Calculated properties

Sc2OsRh(111) slab (Fm-3m, no. 225) by r²SCAN+rVV10 -> vacuum work function 3.82 eV
ZrCu4Ag (F-43m), (110) surface by r²SCAN+rVV10 -> vacuum work function 4.56 eV
GdNiC2 (Amm2), (100) surface by r2SCAN -> vacuum work function 2.94 eV
Zr6C2O(213) slab (Pnnm, no. 58) by r2SCAN -> vacuum work function 3.13 eV
TbCoC(101) slab (P42/mmc, no. 131) by r2SCAN -> vacuum work function 2.94 eV
SrAl5(11-22) slab (P6/mmm, no. 191) by r²SCAN+rVV10 -> vacuum work function 3.87 eV
Nb12InSn3(112) slab (Pmmm, no. 47) by PBEsol -> vacuum work function 3.97 eV
Ni5Rh4(101) slab (I4/mmm, no. 139) by r2SCAN -> vacuum work function 4.68 eV
Th3Si2S(010) slab (Immm, no. 71) by r2SCAN -> vacuum work function 3.20 eV
HfSnSe(101) slab (P4/nmm, no. 129) by r2SCAN -> vacuum work function 4.65 eV
BaCe2O4(100) slab (Pnma, no. 62) by r2SCAN -> vacuum work function 1.89 eV
Ti4Nb3Mo2(-211) slab (P-1, no. 2) by PBEsol -> vacuum work function 4.52 eV
NbCoRu (P63/mmc), (21-30) surface by r2SCAN -> vacuum work function 4.39 eV
dihafnium silicide (Hf2Si) (I4/mcm, no. 140), (211) face by r2SCAN -> vacuum work function 4.16 eV
Zr4BN3(101) slab (Cmcm, no. 63) by r2SCAN -> vacuum work function 2.61 eV
C54 titanium digermanide(010) slab by LDA -> vacuum work function 4.77 eV
Zr5CuPb3(11-20) slab (P63/mcm, no. 193) by r2SCAN -> vacuum work function 4.12 eV
WIr2(210) slab (Pnma, no. 62) by r2SCAN -> vacuum work function 5.14 eV
Zr7N8 (P-1), (1-12) surface by PBEsol -> vacuum work function 2.56 eV
Heusler Co2FeGe(211) slab by r2SCAN -> vacuum work function 4.28 eV
Zr6PtBi2(10-10) slab (P-62m, no. 189) by r2SCAN -> vacuum work function 3.91 eV
Sc4Bi2O(001) slab (I4/mmm, no. 139) by r²SCAN+rVV10 -> vacuum work function 2.96 eV
Ti3Pb(21-30) slab (P63/mmc, no. 194) by r2SCAN -> vacuum work function 3.97 eV
V2FeGe(201) slab (P42/mmc, no. 131) by r2SCAN -> vacuum work function 4.36 eV